r2SCAN+U+rVV10 gives orthorhombic MoOF2 (No. 63) (temperature: 300) a four-phonon contribution to the total scattering rate of heat-carrying phonons at 300 K (BTE, r2SCAN+U) of 18.5 % and a Λ50 (r2SCAN+U phonon BTE, 300 K) of 8.6 nm.
r2SCAN+U predicts that rhombohedral WBO3 (No. 167) (temperature: 300) has a four-phonon contribution to the total scattering rate of heat-carrying phonons at 300 K (BTE, r2SCAN+U) of 3.0 % and a Λ50 (r2SCAN+U phonon BTE, 300 K) of 93.9 nm.
r2SCAN+U predicts that rhombohedral Mg4NiO5 (No. 166) (temperature: 300) has a four-phonon contribution to the total scattering rate of heat-carrying phonons at 300 K (BTE, r2SCAN+U) of 7.0 %, a Λ50 (r2SCAN+U phonon BTE, 300 K) of 22.2 nm and a relative increase in r²SCAN+U κph at T = 300 K with isotope scattering switched off of 8.2 %.
r2SCAN+U+rVV10 predicts that LiMoOF4 (P4/n) (temperature: 300) has a four-phonon contribution to the total scattering rate of heat-carrying phonons at 300 K (BTE, r2SCAN+U) of 23.9 % and a Λ50 (r2SCAN+U phonon BTE, 300 K) of 5.8 nm.
r2SCAN+U predicts that orthorhombic BaLu2MnO5 (No. 62) (temperature: 300) has a four-phonon contribution to the total scattering rate of heat-carrying phonons at 300 K (BTE, r2SCAN+U) of 5.7 % and a Λ50 (r2SCAN+U phonon BTE, 300 K) of 43.0 nm.
r2SCAN+U predicts that LuCrO3 (Pnma) (temperature: 300) has a four-phonon contribution to the total scattering rate of heat-carrying phonons at 300 K (BTE, r2SCAN+U) of 10.8 % and a Λ50 (r2SCAN+U phonon BTE, 300 K) of 87.7 nm.
r2SCAN+U gives NaPb2Mn2V3O12 (I41/acd) (temperature: 300) a four-phonon contribution to the total scattering rate of heat-carrying phonons at 300 K (BTE, r2SCAN+U) of 19.8 % and a Λ50 (r2SCAN+U phonon BTE, 300 K) of 1.7 nm.
r2SCAN+U gives CuCrO2 (P63/mmc) (temperature: 300) a four-phonon contribution to the total scattering rate of heat-carrying phonons at 300 K (BTE, r2SCAN+U) of 14.3 % and a Λ50 (r2SCAN+U phonon BTE, 300 K) of 119.8 nm.